Calculated properties

Q: What does PBEsol give for Bi4Pt4ScY3 in P-43m?
A: The transverse elastic wave velocity in the polycrystal is 2.043 km/s and the Debye temperature (elastic) is 235.6 K.

Q: What does MACE-MPA-0 (machine-learned potential) give for NiCoMo6B6 in C2/m?
A: The transverse elastic wave velocity in the polycrystal is 4.492 km/s and the Debye temperature (elastic) is 686.2 K.

Q: What does MACE-MPA-0 (machine-learned potential) give for Sc3Ga5BAl3N12 in P31m?
A: The transverse elastic wave velocity in the polycrystal is 3.504 km/s and the Debye temperature (elastic) is 519.3 K.

Task: estimate the MACE-MPA-0+D3(BJ) (machine-learned potential) result for HfTiSn2O8 in Imm2.
Answer: transverse elastic wave velocity in the polycrystal 3.626 km/s and Debye temperature (elastic) 527.0 K

Q: What does MACE-MPA-0 (machine-learned potential) give for Zn5MgO6 in P31m?
A: The transverse elastic wave velocity in the polycrystal is 2.848 km/s and the Debye temperature (elastic) is 412.7 K.

Q: What does SevenNet-0 (machine-learned potential) give for Mg3CaTe8 in R-3?
A: The transverse elastic wave velocity in the polycrystal is 1.136 km/s and the Debye temperature (elastic) is 121.6 K.

Q: What does PBE give for Mo2WNb in Cmm2?
A: The transverse elastic wave velocity in the polycrystal is 3.037 km/s and the Debye temperature (elastic) is 398.1 K.

Q: What does PET-OMat-S (machine-learned potential) give for Ni2Pd2PtCoFe6 in Cm?
A: The transverse elastic wave velocity in the polycrystal is 2.690 km/s and the Debye temperature (elastic) is 384.3 K.

Q: What does MACE-MPA-0 (machine-learned potential) give for Co2TiSnO6 in R3?
A: The transverse elastic wave velocity in the polycrystal is 3.247 km/s and the Debye temperature (elastic) is 484.3 K.

Task: estimate the PET-MAD-S 1.6 (machine-learned potential) result for WVTi3Si3 in P6322.
Answer: transverse elastic wave velocity in the polycrystal 4.016 km/s and Debye temperature (elastic) 541.3 K

Task: estimate the PET-OMAD-S+D3(BJ) (machine-learned potential) result for ordered Mg0.375Zn0.25Cd0.375S in Pm.
Answer: transverse elastic wave velocity in the polycrystal 2.208 km/s and Debye temperature (elastic) 265.3 K

Task: estimate the SevenNet-l3i5 (machine-learned potential) result for Co4Fe3MnP4 in Pm.
Answer: transverse elastic wave velocity in the polycrystal 2.837 km/s and Debye temperature (elastic) 426.0 K

Task: estimate the MACE-MPA-0 (machine-learned potential) result for Na2MgSeS in I212121.
Answer: transverse elastic wave velocity in the polycrystal 2.390 km/s and Debye temperature (elastic) 263.8 K

Q: What does GFN1-xTB (tight binding) give for Al4P3As in Amm2?
A: The transverse elastic wave velocity in the polycrystal is 3.653 km/s and the Debye temperature (elastic) is 436.4 K.

Task: estimate the PBE result for ZrCaSi2 in Amm2.
Answer: transverse elastic wave velocity in the polycrystal 3.980 km/s and Debye temperature (elastic) 482.1 K

Q: What does PBEsol give for ordered Si0.125Ge0.875 in P-43m?
A: The transverse elastic wave velocity in the polycrystal is 3.156 km/s and the Debye temperature (elastic) is 367.9 K.